DFT results

Calculations on the Nb–Zr complex (Nb<sub>Hf</sub>–Zr<sub>Hf</sub>) in monoclinic HfO<sub>2</sub> (space group P2<sub>1</sub>/c) (charge -1, spin 1, about C1 symmetry, nucleus: O with 1 Zr at 1.99 Å, 1 Hf at 2.07 Å and 1 Nb at 2.12 Å, 2.12 Å from the atom with the most spin) with DFT-HSE06 yield a net p spin on the atom (in its PAW sphere) of 0.008 electrons.

With DFT-HSE06, we obtain for the Ge–Ge complex (Ge<sub>Zr</sub>–Ge<sub>Zr</sub>) in m-O<sub>2</sub>Zr (charge +1, spin 1/2, about Ci symmetry, nucleus: O with 3 Zr at 2.09 to 2.19 Å, 2.5 Å from the atom with the most spin, mean of 2 alike) a net p spin on the atom (in its PAW sphere) of 0.013 electrons.

With DFT-HSE06, we obtain for S on O's site next to Sn on Si's site in alpha-quartz SiO2 (space group P3221) (charge +1, spin 1/2, about C1 symmetry, nucleus: O with 2 Si at 1.58 to 1.63 Å, 3.01 Å from the atom with the most spin) a net p spin on the atom (in its PAW sphere) of 0.024 electrons.

Calculations on the Ga–Ti complex (Ga<sub>Mg</sub>–Ti<sub>Mg</sub>) in periclase (MgO) (charge 0, spin 1/2, about C2v symmetry, nucleus: O with 5 Mg at 2.01 to 2.16 Å and 1 Ga at 2.24 Å, 3.5 Å from the atom with the most spin, mean of 2 alike) with DFT-HSE06 (remark: this charge is never the stable one) yield a net p spin on the atom (in its PAW sphere) of -0.005 electrons.

With DFT-HSE06, we obtain for the Si–vacancy complex (Si<sub>B</sub>–V<sub>N</sub>) in cubic BN (charge 0, spin 1, about C3v symmetry, nucleus: N with 3 B at 1.55 to 1.57 Å and 1 Si at 1.85 Å, 1.85 Å from the atom with the most spin, mean of 3 alike) a net p spin on the atom (in its PAW sphere) of 0.023 electrons.

With DFT-HSE06, we obtain for the N–Sn complex (N<sub>O</sub>–Sn<sub>Ga</sub>) in monoclinic Ga<sub>2</sub>O<sub>3</sub> (charge +1, spin 1/2, on the Ga site with 6 O at a mean 2.00 Å and the O site with 3 Ga at a mean 1.87 Å, about Cs symmetry, nucleus: O with 3 Ga at 1.85 to 1.98 Å, 2.66 Å from the atom with the most spin) a net p spin on the atom (in its PAW sphere) of 0.051 electrons.

Calculations on the Al–Cu complex (Al<sub>Zn</sub>–Cu<sub>Zn</sub>) in wurtzite OZn (charge +1, spin 1/2, about Cs symmetry, nucleus: O with 1 Cu at 1.93 Å and 3 Zn at 1.97 to 1.99 Å, 1.93 Å from the atom with the most spin, mean of 2 alike) with DFT-HSE06 yield a net p spin on the atom (in its PAW sphere) of 0.043 electrons.

With DFT-HSE06, we obtain for Ag on Al's site in wurtzite AlN (space group P63mc) (charge +1, spin 3/2, about C3v symmetry, nucleus: N with 3 Al at 1.89 Å and 1 Ag at 2.13 Å, 2.13 Å from the atom with the most spin) a net p spin on the atom (in its PAW sphere) of 0.314 electrons.

With DFT-HSE06, we obtain for a Cr substitutional on Ti in anatase O<sub>2</sub>Ti (space group I4<sub>1</sub>/amd) (charge +1, spin 1/2, about Cs symmetry, nucleus: O with 1 Cr at 1.63 Å and 2 Ti at 2.24 to 2.35 Å, 1.63 Å from the atom with the most spin) a net p spin on the atom (in its PAW sphere) of -0.164 electrons.

Calculations on N on O's site next to Sc on Hf's site in HfZrO4 (space group Pc) (polar orthorhombic phase, Hf and Zr in alternate (001) planes, charge +3, spin 1/2, on the O site with 2 Hf and 1 Zr at a mean 2.11 Å, about C1 symmetry, nucleus: O with 1 N at 1.35 Å, 1 Sc at 2.25 Å and 2 Zr at 2.31 to 2.45 Å, 1.35 Å from the atom with the most spin) with DFT-HSE06 yield a net p spin on the atom (in its PAW sphere) of 0.109 electrons.

Calculations on an Ag substitutional on Ga in wurtzite GaN (charge -1, spin 1/2, about C3v symmetry, nucleus: N with 4 Ga at 1.96 Å, 5.35 Å from the atom with the most spin) with DFT-HSE06 yield a net p spin on the atom (in its PAW sphere) of 0.005 electrons.

Calculations on F on O's site next to Mg on Al's site in θ-Al2O3 (space group C2/m) (charge +1, spin 1/2, on the O site with 3 Al at a mean 1.83 Å and the Al site with 6 O at a mean 1.93 Å, about C1 symmetry, nucleus: O with 2 Al at 1.73 Å and 1 Mg at 1.93 Å, 2.82 Å from the atom with the most spin) with DFT-HSE06 (remark: HSE06, which gave the structure, may spread the hole too far) yield a net p spin on the atom (in its PAW sphere) of 0.025 electrons.